First-principles data

transition-state theory on HSE06-D3(BJ)//r²SCAN+rVV10 gives the reaction O-H* + Hf(NEtMe)4 → O-Hf(NEtMe)3* + HNEtMe (Hf(NEtMe)4 = tetrakis(ethylmethylamido)hafnium) at a full inhibitor layer of acetylacetone (enol) (bound by Hacac + OH* → C5H7O2* + H2O; 3.3 per nm²), less one molecule per cell, on amorphous HfO2 with 6.7 OH per nm² (1.19 nm² cell, gas at 10 Pa) (remark: not checked against measurements; crowded by its periodic images; one patch of a glass that a learned potential made; with estimated vibrations) an Arrhenius activation energy at 250 °C, relative to the adsorbed state of 1.82 eV and a log10 of the first-order rate constant for reaction of the adsorbed species, in s⁻¹, at 250 °C of -9.6.
RPBE at r²SCAN's lattice gives the C–Cu complex (C_Si–Cuᵢ) in low quartz (silicon dioxide) (charge state +1, C2 symmetry) (remark: the structure may be metastable in r2SCAN) a mean C–O distance (defect C to 2 O neighbours) of 1.368 Å.
r²SCAN+rVV10 gives the etch step *Al + *OH + HF(g) + NH3(g) → *Al-F + H2O(g) + NH3(g) (HF turning OH into H2O, with NH3 as the proton's relay) on (0001) surface of AlN with 3/4 of the first-layer aluminum atoms bonded to OH and 1/4 to H₂O (1.00 nm² slab model) (remark: other bonds change too; the polar slab has an unscreened field; the surface is metastable, as it has a lower form) a ZPE correction to the reaction energy (separated reactants → separated products) of 0.00 eV.
rev-vdW-DF2 predicts that CCC* dissociation into C2* and C* on the Si-terminated IrSi(011) surface (lattice parameters b < a < c) (remark: not checked against measurements) has a reaction energy for separately adsorbed reactants and products of 0.92 eV.
GGA-PBEsol predicts that Pca2₁ Hf₀.₅Zr₀.₅O₂ with 6.25% Ge on the cation sites ((001) film with εxx = εyy = -2% in the film plane, one quasirandom Hf₁₅Zr₁₅Ge₂O₆₄ supercell, monodomain, index 1 for the long axis, index 3 for the polarization direction relative to fluorite) (remark: not checked against measurements) has an effective piezoelectric coefficient d33,f of a clamped film along the film normal of -2.64 pm/V.
a collision-limit estimate on ωB97M-V//PBE0-D3(BJ) with Lindemann falloff gives the gas-phase reaction CH2CHCCH → CH2CCCH + H (remark: not checked against measurements) a log10 of an upper bound on the rate constant in s⁻¹ at 300 °C, in 100 Pa of N₂ of -21.0.
r²SCAN gives an O atom (bonded to 1 In, 1 Ga and 1 Zn; 2.95 Å from the defect) at an O vacancy holding one H (charge +1; as H on metal; the missing O was bonded to 1 In, 1 Ga and 2 Zn; nearest metals Ga at 1.9 Å, Zn at 2.3 Å, Zn at 2.4 Å, In at 2.5 Å and Zn at 3.2 Å) in amorphous InGaZnO4 (remark: not checked against measurements; a learned potential made the glass; without the cell's charged background, about 0.2 eV higher per unit of positive charge; with the core hole its sign may differ) an initial-state chemical shift of the O 1s binding energy from its mean in the defect-free film of 0.06 eV and an O 1s binding energy shift in the initial-state approximation, relative to the same atom without the defect of 0.07 eV.
harmonic transition-state theory on RPBE//rev-vdW-DF2 gives the reaction Al(C2H5)3* → Al(C2H5)2* + C2H5* on Al/Ni-terminated NiAl(110) precovered with 3.2 C2H5 per nm² (0.94 nm² cell) (remark: the saddle has no imaginary mode on a rigid slab; may be too fast, as any rise to the separated fragments isn't counted) a log10 of the reactive uptake coefficient at 300 °C, excluding site blocking by the layer of -20.0.
r²SCAN predicts that interstitial H at the metastable form of the coincidence interface of Al-terminated θ-CuAl2(001) with Ta-terminated WC-type TaN(0001) (solute coverage 1 atom per 1.08 nm², 3:15 coincidence cell, 15° rotation, TaN strained 0.1% and -3.7%) (remark: not checked against measurements; an idealized interface, with no sites tried inside the TaN; the clean interface may be only metastable; the fracture surfaces are metastable; the host has moments that may be an artifact; the conductor would break within itself first) has a free-surface segregation energy (interstitial, bulk CuAl₂ reference, solute on the CuAl₂ fracture face, negative = binding) of -0.67 eV.
r²SCAN predicts that near-interfacial V_O in an amorphous SiO₂/InGaZnO₄ bilayer, both layers amorphous (0.3 Å into the amorphous SiO2 from interface 1, total charge +1, reaction: H in the O vacancy → the vacancy + H on a nearby anion) (remark: one path at one site in one model; may include a change elsewhere in the stack; only H's modes are counted; not checked against measurements) has a zero-point energy contribution to the forward reaction barrier for hydrogen (¹H) of -0.079 eV, a zero-point vibrational energy (ZPVE) correction to the forward barrier height, deuterium case of -0.056 eV, a zero-point contribution to the barrier of the back reaction with hydrogen of -0.165 eV, a zero-point correction to the reverse barrier with deuterium of -0.117 eV, a ZPE correction to the reaction energy (H) of 0.087 eV and a ΔZPE of reaction for D of 0.061 eV.
ωB97M-V//ωB97X-D3(BJ) gives the gas-phase dissociation ZnCl(OiPr)⁺ → ZnCl + OiPr⁺ (rearranged) (remark: not checked against measurements; unsure, as CCSD(T) disagrees; the ion is at best metastable) a dissociation energy (T = 0 K) of -0.22 eV.
r²SCAN gives a Zn atom (neighbours O at 1.93, 1.95, 2.01 and 2.19 Å; nearest metal Zn at 2.70 Å; 2.62 Å from the defect) at interstitial H (charge 0; as H on metal; nearest metals Zn at 1.8 Å, Zn at 2.0 Å, In at 2.4 Å, Zn at 2.6 Å and In at 3.0 Å) in amorphous In-Ga-Zn oxide (In:Ga:Zn = 1:1:4) (remark: a learned potential made the glass; the structure isn't a minimum in HSE06; the isotropic part lacks core polarization; this form is never the stable one in HSE06) an isotropic HFCC of ⁶⁷Zn of -11.0 MHz, a zinc-67 principal hyperfine parameter A of smallest magnitude of -10.6 MHz, a ⁶⁷Zn hyperfine principal value (intermediate in magnitude) of -11.0 MHz and a principal value of A(⁶⁷Zn) with the largest magnitude of -11.5 MHz.
r²SCAN predicts that an In atom (with a share of the trapped electrons; neighbours O at 2.11, 2.12, 2.17 and 2.19 Å; nearest metal Ga at 2.91 Å; 2.16 Å from the defect) at an O vacancy (charge 0; the missing O was bonded to 2 In and 1 Ga; nearest metals Ga at 1.6 Å, In at 2.2 Å, In at 2.6 Å, Ga at 3.0 Å and In at 3.6 Å) in amorphous indium-gallium oxide (3:1 In:Ga) (remark: a learned potential made the glass) has an excess s-electron population in the atomic sphere over that of the same atom in the absence of the defect of 0.05.
ωB97M-V/C-PCM//B3LYP-D4 predicts that the H₃O⁺-promoted hydrolysis of the Si–N bond of the Si3N4 model cluster Si(OH)₃-NHSiF₃ in water (1 M etchant, 3 more waters treated explicitly, associative channel) (remark: this method missed its lab check; the change with temperature is unreliable; probably too high, as the hydronium must stay beside the bond; ωB97M-V's Si-N barriers are far below those from measured etch rates) has a log10 of the pseudo-first-order Eyring rate constant per bond in s⁻¹ at 80 °C and 1 mol/L etchant of 0.1 and a log10 of the pseudo-first-order Eyring rate constant per bond in s⁻¹ at 160 °C and 1 mol/L etchant of 0.7.
dielectric-dependent range-separated hybrid r²SCAN predicts that Pt vacancy in freestanding monolayer 1T-PtSe₂ (remark: such values missed their lab check) has a charge-state transition level (0/-1) referenced to the VBM of 1.89 eV, a charge-state transition level (0/-1) under the CBM of 0.58 eV and a (0/-1) transition level referenced to vacuum of -4.55 eV.
HISS gives Pb on Ga's site in wurtzite GaN (P63mc) (net spin 0 μB at charge +1 and 1 μB at charge 0) (remark: such barriers missed their lab check, and real ones can be far lower) an Eb (Marcus), electron capture, q = +1 of 0.00 eV, a ΔEb for hole capture, q = 0 (classical, from potential energy curves along the configuration coordinate) of 1.86 eV and a nonradiative hole capture barrier in the Marcus approximation, charge state 0 before capture of 1.81 eV.
DLPNO-CCSD(T)/CBS//B3LYP-D4 plus ωB97M-V/SMD solvation with no outer waters gives the aqueous equilibrium [Al(H2O)6]³⁺ + C6H4O2²⁻ ⇌ [Al(C6H4O2)(H2O)4]⁺ + 2 H2O (ligand, in any protonation state: catecholate) (remark: the same calculation in ωB97M-V/SMD missed its lab check; the method's mean absolute error on like measurements is 9.5 log units) a log K for binding at 25 °C of 41.4.
ωB97M(2)//PBE0-D3(BJ) gives the gas-phase reaction TaF4(NH2) → TaF4 + NH2 (remark: not checked against measurements) a BDE at 298 K of 414.2 kJ mol⁻¹.
LC-ωPBE-D3(BJ)/SMD//B3LYP-D4 predicts that the Ge-O bond-breaking step in wet etching of GeO₂ (modeled by the Ge(OH)F₂-OGe(OH)₃ cluster) by liquid water (in pure water, 3 extra waters treated explicitly, associative pathway other than the most favorable one found) (remark: this method missed its lab check) has a Gibbs free energy of activation ΔG‡ at 25 °C for the greatest climb from the reactants or any previously reached minimum of 35.1 kJ mol⁻¹.
r²SCAN-D4//ωB97X-D3(BJ) predicts that the ionizing electron–molecule collision e + Zn(NCO) → NCO + Zn⁺ + 2e in the gas phase (remark: not checked against measurements) has a thermochemical threshold Eth(0 K) of 11.47 eV.
B2GP-PLYP-D3(BJ)//ωB97X-D3(BJ) predicts that the gas-phase dissociation CF3COOH → CF2C(O)OH + F (parent molecule: trifluoroacetic acid) (remark: not checked against measurements) has a bond strength (BDE, 0 K) of 4.96 eV.
r²SCAN+rVV10 gives Ba/Mo co-substituted Pca2₁ HfO₂ (Ba on 6.25% of cation sites, Mo on 6.25% of cation sites) (no applied stress, one SQS realization with cell contents Hf₂₈Ba₂Mo₂O₆₄) (remark: not checked against measurements; uncertain, as one strain is very soft) a VRH bulk modulus of 166 GPa and a GH of 91 GPa.
r²SCAN+rVV10//rev-vdW-DF2 gives the SiHF_ads → SiH_ads + F_ads step on the Ru/Si-terminated surface of CsCl-type RuSi(110) (remark: not checked against measurements) a reaction energy for separately adsorbed reactants and products of 0.80 eV.
r²SCAN ΔSCF on r²SCAN+rVV10 geometries gives a C atom (bonded to 4 C) of intact adsorbed tBuCOOH on bare Cu(111) (coverage 1.14 per nm²) (remark: not checked against measurements) an initial-state part of the C 1s shift (relative to C bonded to 4 C in gaseous tBuCOOH, after adding the adsorbate-free surface's work function) of 1.04 eV.
r²SCAN predicts that the C–O complex (C_Si–O_N) in beta-trisilicon tetranitride (P6₃/m, #176) (charge +1, Cs symmetry, local vibrational mode: the 3rd highest of 3, in a phonon gap) (remark: may lie within the host's longitudinal optical band) has a mode kinetic energy fraction on N at 1.38 Å from the defect's C of 0.04.
binary-encounter-Bethe (BEB) theory on Hartree-Fock orbitals with an ωB97M-V threshold predicts that gaseous Rh(C4H6) (name: (butadiene)rhodium) (remark: not checked against measurements; Hartree-Fock's electronic state may differ from DFT's) has a total electron-impact ionization cross section Q_ion(50 eV) of 15.3 Å², a total electron-impact ionization cross section Q_ion(70 eV) of 16.1 Å², a total electron-impact ionization cross section Q_ion(100 eV) of 15.7 Å², a total electron-impact ionization cross section Q_ion(200 eV) of 12.5 Å², a total electron-impact ionization cross section Q_ion(500 eV) of 7.44 Å² and a total electron-impact ionization cross section Q_ion(1000 eV) of 4.53 Å².
r²SCAN+rVV10 gives PH3 adsorbed on bare Ni(111) (coverage 1.20 per nm², intact) (remark: at best metastable, as a reacted form is lower in r2SCAN+rVV10) an energy cost of deforming the surface to its adsorbed geometry of 0.11 eV, a deformation energy of the adsorbate of 0.41 eV, an interaction energy between the deformed adsorbate and the deformed surface of -2.16 eV, a nonlocal correlation contribution to the adsorption energy (dispersion) of -0.27 eV, a ΔE_ZPE on adsorption of 0.03 eV and a top harmonic vibrational wavenumber of the adsorbate of 2356 cm^-1.
r²SCAN with semicore states predicts that an O atom (bonded to 2 In and 2 Ga at 1.91 to 2.26 Å) in amorphous mixed oxide of indium, gallium and zinc in the atomic proportions 2:2:1 (melt-quench model no. 3, without defects) (remark: such values missed their lab check; a learned potential made the glass) has a ¹⁷O quadrupolar coupling constant C_Q of -2.41 MHz.
r²SCAN on r²SCAN+rVV10 geometries predicts that a free-standing (100) slab of polar orthorhombic (Pca21) ZrO₂ with 6 cation layers (polar axis along c, 1×2 supercell, clean surfaces, 2 Al substituting for Zr in the second cation layer, 1 O vacancy, both per 51 Å² supercell) (remark: the same calculation in r2SCAN+rVV10 missed its lab check; the doped film is only metastable; includes the doped film's leaving its phase with the dopants in the middle) has a dopant segregation energy referenced to the central layers of the film (negative values favour segregation) of 0.122 eV per Al.
r²SCAN predicts that a Ga atom (with a share of the trapped electrons; neighbours O at 1.88, 1.89 and 1.90 Å; nearest metal Ga at 2.48 Å; 1.66 Å from the defect) at an O vacancy holding one H (charge -1; as H on metal; the missing O was bonded to 1 In and 2 Ga; nearest metals Ga at 1.5 Å, Ga at 1.7 Å, In at 2.7 Å, Zn at 3.1 Å and In at 3.5 Å) in amorphous mixed oxide of indium, gallium and zinc in the atomic proportions 1:3:2 (remark: such values missed their lab check; a learned potential made the glass; metals trap two of the electrons, and in HSE06 such forms are almost never as stable as charge +1) has a ⁷¹Ga C_Q of -19.8 MHz and a quadrupolar asymmetry of 0.28.
HSE predicts that an O vacancy near the SiO₂/Si₃N₄ interface (distance to interface 2 = 0.2 Å, in a-SiO₂, Si coordination number 2) (remark: one site in one model; a metastable level; the defect moves or rebonds away from this site; this method missed its lab check) has an ε(+2/+1) − E_VBM, a-Si₃N₄ of 0.57 eV, an E_CBM(a-Si₃N₄) − ε(+2/+1) of 3.87 eV, an ε(+2/+1) − E_VBM, a-SiO₂ of 2.90 eV and an E_CBM(a-SiO₂) − ε(+2/+1) of 4.57 eV.
PBE0-D3(BJ)/SMD//B3LYP-D4 predicts that the reaction of H₃O⁺(aq) with the SiCN model cluster Si(NH₂)₃-NHSi(CH₃)₃ that hydrolyzes the Si–N bond (1 M etchant, 3 more waters treated explicitly, associative channel) (remark: this method missed its lab check) has a ΔG of the reactant complex vs. separated reactants (25 °C) of -36.7 kJ mol⁻¹, a G(TS1) − G(separated reactants) for Si–O formation at 25 °C of -14.8 kJ mol⁻¹, a Gibbs free energy of the first intermediate (adduct) relative to the separated reactants at 25 °C of -20.2 kJ mol⁻¹, a ΔG of TS2 vs. separated reactants (H transfer, 25 °C) of -7.8 kJ mol⁻¹, a free energy of intermediate 2 (an adduct) with respect to the isolated reactants at 25 °C of -10.5 kJ mol⁻¹ and a ΔG‡ of TS3 (step with 2 H transfers) with respect to the separated reactants at 25 °C of -12.4 kJ mol⁻¹.